Computed values

We ran RPBE-D3//r2SCAN+rVV10 on Si(OEt)4 adsorbed on amorphous InGaZnO4 with 6.9 OH per nm² (molecular adsorbate, areal density 0.86 nm⁻²) (remark: not checked against measurements; partly dissociated, with a bond stretched by over 18%; one small patch, and a learned potential made the glass; the surface is metastable, as it has a lower form; a bond of the surface opens) and found that its adsorption energy, negative when adsorption is favourable is -1.41 eV.
When the gas-phase reaction TiCp(OMe)3 + HF → TiF(OMe)3 + CpH is calculated with ωB97M(2)//PBE0-D3(BJ) (remark: not checked against measurements), the ΔrH(298 K) is -38.1 kJ/mol.
When the gas-phase dissociative electron attachment e⁻ + Mn(allyl)2 → Mn(allyl) + allyl⁻ is calculated with ωB97M-V//ωB97X-D3(BJ) (remark: not checked against measurements; a ground state's spin is unsure), the Eth (thermochemical, 0 K) is 1.75 eV.
When Co(0001) with adsorbed HCHO and no other surface species or termination layer (molecular adsorbate, areal density 1.19 nm⁻²) is calculated with RPBE, the d_min(C_ads-Co_surf) is 1.99 Å.